DFT results

## O₇P₂PdSr (Imma, #74)
r2SCAN results
elastic constant C44: 46.0 GPa
elastic constant C55: 26.3 GPa
elastic constant C66: 19.2 GPa

## Ca₂Pd₄Zn₅ (Fmmm, #69)
r2SCAN results
elastic constant C11: 124 GPa
elastic constant C12: 57.6 GPa
elastic constant C13: 74.5 GPa
elastic constant C22: 105 GPa
elastic constant C23: 74.7 GPa
elastic constant C33: 152 GPa

## Ca₅Ga₂Sb₆ (Pbam, #55)
r2SCAN+rVV10 results
elastic constant C11: 81.9 GPa
elastic constant C12: 22.5 GPa
elastic constant C13: 22.0 GPa
elastic constant C22: 76.0 GPa
elastic constant C23: 28.0 GPa
elastic constant C33: 94.5 GPa

## NpO₆Sc₂ (P4₂/mnm, #136)
r2SCAN results
elastic constant C11: 195 GPa
elastic constant C12: 132 GPa
elastic constant C13: 139 GPa
elastic constant C33: 377 GPa
elastic constant C44: 69.2 GPa
elastic constant C66: 158 GPa

## C₅H₇ClN₂NiO₄ (Pna2₁, #33)
r2SCAN+rVV10 results
elastic constant C11: 59.0 GPa
elastic constant C12: 12.3 GPa
elastic constant C13: 14.9 GPa
elastic constant C22: 91.5 GPa
elastic constant C23: 34.0 GPa
elastic constant C33: 24.7 GPa

## Ir₂RhSi₂ (P3̄m1, #164)
r2SCAN results
elastic constant C11: 417 GPa
elastic constant C12: 183 GPa
elastic constant C13: 189 GPa
elastic constant C33: 314 GPa
elastic constant C44: 136 GPa
elastic constant C14: -36.8 GPa

## potassium trithionate (Pnma, #62)
r2SCAN results
elastic constant C11: 46.8 GPa
elastic constant C12: 12.6 GPa
elastic constant C13: 12.3 GPa
elastic constant C22: 34.1 GPa
elastic constant C23: 12.1 GPa
elastic constant C33: 21.9 GPa

## dysprosium oxymolybdate (C2/c, #15)
r2SCAN results
elastic constant C11: 211 GPa
elastic constant C12: 75.1 GPa
elastic constant C13: 96.8 GPa
elastic constant C22: 219 GPa
elastic constant C23: 82.9 GPa
elastic constant C33: 256 GPa